First-principles data

r2SCAN predicts that the (100) surface plane of Au3Y3Sb4 (I-43d, #220) (terminated by half a plane of Y2Au2, with 2 Sb beneath) has a change in distance of the outermost Y atoms from the slab midplane on relaxation of -0.50 Å and a change in distance of the outermost Au atoms from the slab midplane on relaxation of -0.65 Å. r2SCAN+rVV10 predicts that the (010) surface of SrSnS2 (P21/c) (ending in SrSnS over S) has a change in distance of the outermost Sn atoms from the slab midplane on relaxation of -0.03 Å, a change in distance of the outermost Sr atoms from the slab midplane on relaxation of -0.06 Å and a change in distance of the outermost S atoms from the slab midplane on relaxation of -0.01 Å. r2SCAN gives the (100) surface plane of FeNi2Se4 (C2/m, #12) (Ni-terminated, with Se beneath) a change in distance of the outermost Ni atoms from the slab midplane on relaxation of -2.58 Å. r2SCAN+rVV10 gives the (102) surface of tetragonal CsPb2Cl5 (I4/mcm) (ending in Pb over 2 Cl) a change in distance of the outermost Pb atoms from the slab midplane on relaxation of -0.26 Å. r2SCAN gives the (10-10) surface plane of Ga2Ce (P6/mmm, #191) (Ga-terminated, with Ce beneath) a change in distance of the outermost Ga atoms from the slab midplane on relaxation of 0.09 Å. r2SCAN predicts that the (10-1) surface plane of NbNaO2F2 (P2_1/c, #14) (terminated by half a plane of F, with half a plane of F and O beneath) has a change in distance of the outermost F atoms from the slab midplane on relaxation of 0.33 Å. r2SCAN+U gives the (10-1) surface plane of RbMnF4·H2O (C2/c, #15) (H-terminated, with HO beneath) a change in distance of the outermost H atoms from the slab midplane on relaxation of -0.05 Å. r2SCAN gives the (10-1) surface plane of Ti4La2O11 (C2/c, #15) (O-terminated, with O and La beneath) a change in distance of the outermost O atoms from the slab midplane on relaxation of -0.14 Å. r2SCAN predicts that the (110) surface plane of Cu3Y3Sb4 (I-43d, #220) (terminated by half a plane of Sb, with YCu beneath) has a change in distance of the outermost Sb atoms from the slab midplane on relaxation of -0.05 Å. r2SCAN predicts that the (110) surface plane of Hg2Sr3 (P4/mbm, #127) (terminated by half a plane of Sr, with Sr beneath) has a change in distance of the outermost Sr atoms from the slab midplane on relaxation of -0.03 Å. r2SCAN+rVV10 gives the (100) surface plane of cubic K3Sb (terminated by half a plane of K, with KSb beneath) a change in distance of the outermost K atoms from the slab midplane on relaxation of -0.13 Å. r2SCAN+rVV10 gives the (100) surface plane of YTe2 (P4/nmm, #129) (terminated by half a plane of YTe2, with YTe2 beneath) a change in distance of the outermost Y atoms from the slab midplane on relaxation of -0.57 Å. r2SCAN predicts that the (110) surface plane of Rh3Ca2O8 (C2/m, #12) (O-terminated, with O and Ca beneath) has a change in distance of the outermost O atoms from the slab midplane on relaxation of -0.04 Å. r2SCAN gives the (001) surface plane of OsPr2NaO6 (P2_1/c, #14) (terminated by half a plane of Pr, with O beneath) a change in distance of the outermost Pr atoms from the slab midplane on relaxation of -0.38 Å. r2SCAN predicts that the (201) surface plane of melilite-type CuBa2Ge2O7 (O-terminated, with O, O, O, Ge, Ge and Ba2O beneath) has a change in distance of the outermost O atoms from the slab midplane on relaxation of -0.54 Å. r2SCAN gives the (010) surface plane of Mg2Ba5 (Ibam, #72) (Ba-terminated, with Mg beneath) a change in distance of the outermost Ba atoms from the slab midplane on relaxation of -0.04 Å. r2SCAN predicts that the (10-10) surface plane of SrB12H12 (P31c, #159) (H-terminated, with half a plane of H, BH and BH beneath) has a change in distance of the outermost H atoms from the slab midplane on relaxation of -0.04 Å. r2SCAN+U predicts that the (10-14) surface plane of SrNiSe2O8 (R-3, #148) (O-terminated, with O and O beneath) has a change in distance of the outermost O atoms from the slab midplane on relaxation of -0.10 Å. r2SCAN gives the (100) surface of MgHfRhIr (F-43m) (ending in half a plane of MgHf over RhIr) a change in distance of the outermost Mg atoms from the slab midplane on relaxation of 0.03 Å and a change in distance of the outermost Hf atoms from the slab midplane on relaxation of -0.30 Å. r2SCAN gives the (0001) surface of K3YV2O8 (P-3m1) (ending in half a plane of K over O) a change in distance of the outermost K atoms from the slab midplane on relaxation of -0.23 Å. r2SCAN gives the (011) surface plane of Re3S4Br (P2_1/c, #14) (Br-terminated, with S beneath) a change in distance of the outermost Br atoms from the slab midplane on relaxation of 0.02 Å. r2SCAN gives the (110) surface of FeNi7 (Fm-3m) (ending in half a plane of Ni over FeNi3) a change in distance of the outermost Ni atoms from the slab midplane on relaxation of -0.15 Å. r2SCAN predicts that the (100) surface plane of Sc4YO (Cmcm, #63) (Sc4YO-terminated, with Sc4YO beneath) has a change in distance of the outermost Y atoms from the slab midplane on relaxation of 0.39 Å and a change in distance of the outermost O atoms from the slab midplane on relaxation of -0.11 Å. r2SCAN predicts that the (131) surface of Ti4Ta2C5 (C2/m) (ending in Ti4Ta2C5 over Ti4Ta2C5) has a change in distance of the outermost C atoms from the slab midplane on relaxation of 0.05 Å and a change in distance of the outermost Ta atoms from the slab midplane on relaxation of -0.12 Å. r2SCAN predicts that the (021) surface plane of Zn3ZrMg (Cmcm, #63) (terminated by half a plane of Zn, with Mg beneath) has a change in distance of the outermost Zn atoms from the slab midplane on relaxation of -0.15 Å. r2SCAN gives the (10-10) surface of Zr5Ge3 (P63/mcm) (ending in Ge over Zr) a change in distance of the outermost Ge atoms from the slab midplane on relaxation of -0.01 Å. r2SCAN predicts that the (001) surface of SrCo2GeN (Cmcm) (ending in half a plane of SrGe over Co) has a change in distance of the outermost Sr atoms from the slab midplane on relaxation of 0.00 Å and a change in distance of the outermost Ge atoms from the slab midplane on relaxation of -0.28 Å. r2SCAN+rVV10 gives the (0001) surface plane of huangite CaAl6S4O28H12 (terminated by O (out of 4 O), with S, 3 O (out of 4 O) and 3 H beneath) a change in distance of the outermost O atoms from the slab midplane on relaxation of -0.02 Å. r2SCAN gives the (100) surface plane of Ti9Se2 (Pbam, #55) (terminated by half a plane of Ti, with half a plane of Ti, half a plane of Ti, half a plane of Ti and Se beneath) a change in distance of the outermost Ti atoms from the slab midplane on relaxation of -0.07 Å. r2SCAN+rVV10 predicts that the (100) surface of BaAgTeF (P4/nmm) (ending in BaAgTeF over BaAgTeF) has a change in distance of the outermost Ag atoms from the slab midplane on relaxation of -0.48 Å, a change in distance of the outermost Ba atoms from the slab midplane on relaxation of -0.15 Å, a change in distance of the outermost Te atoms from the slab midplane on relaxation of 0.20 Å and a change in distance of the outermost F atoms from the slab midplane on relaxation of -0.07 Å. r2SCAN predicts that the (001) surface plane of FeRh2Sb (I4/mmm, #139) (terminated by half a plane of FeSb, with 2 Rh beneath) has a change in distance of the outermost Fe atoms from the slab midplane on relaxation of -0.40 Å and a change in distance of the outermost Sb atoms from the slab midplane on relaxation of -0.18 Å. r2SCAN gives the (101) surface plane of tetragonal β-Bi2O3 (Bi-terminated, with O beneath) a change in distance of the outermost Bi atoms from the slab midplane on relaxation of -0.15 Å.